Calculated properties

BiFe₂Y₅ [I4/mcm, no. 140] / r2SCAN meta-GGA / bulk elastic modulus 54 GPa
GaPt₄Sn₃Sr₂ [P4̄m2, no. 115] / r2SCAN meta-GGA / imaginary part of the dielectric constant due to interband transitions at 0.5 eV 81 / imaginary part of the dielectric constant due to interband transitions at 0.75 eV 50 / imaginary part of the dielectric constant due to interband transitions at 1 eV 36 / imaginary part of the dielectric constant due to interband transitions at 1.25 eV 25 / imaginary part of the dielectric constant due to interband transitions at 1.5 eV 17 / imaginary part of the dielectric constant due to interband transitions at 2 eV 14
C₂₀H₁₆Cd₂N₁₀O₁₆ [P1̄, no. 2] / r2SCAN+rVV10 / second-order elastic constant C45 -6.4 GPa / second-order elastic constant C46 1.3 GPa / second-order elastic constant C56 -1.2 GPa
Ag₂CrF₈Sr [P2/m, no. 10] / r2SCAN+U / average volume per atom 14 Å^3/atom
ZrTeS [C2/m] / r2SCAN+rVV10 / average Bader volume per Zr atom 13.6 Å³ / average Bader volume per Te atom 40.2 Å³ / average Bader volume per S atom 28.3 Å³
ScRhZn [Cmcm] / r2SCAN meta-GGA / 3d orbital population per Sc atom (occupied states) 1.8 / normalized first moment of the occupied Sc 3d projected density of states about EF -2.05 eV / 4d orbital population per Rh atom (occupied states) 8.6 / normalized first moment of the occupied Rh 4d projected density of states about EF -2.51 eV / 3d orbital population per Zn atom (occupied states) 10 / normalized first moment of the occupied Zn 3d projected density of states about EF -7.37 eV
Cs₂KCmI₆ [Fm3̄m, no. 225] / r2SCAN+rVV10 shifted to the HSE06 gap / long-wavelength refractive index 1.79 / ε∞ 3.19 / RI at 589 nm 1.83 / Abbe number 26 / direct-transition absorption onset at α = 1 × 10⁴ cm⁻¹ 4.42 eV / calculated E_onset − Eg 0.11 eV
As₄IrLa₂Pd₃ [P4̄m2, no. 115] / r2SCAN meta-GGA / ΔEf -0.9 eV per atom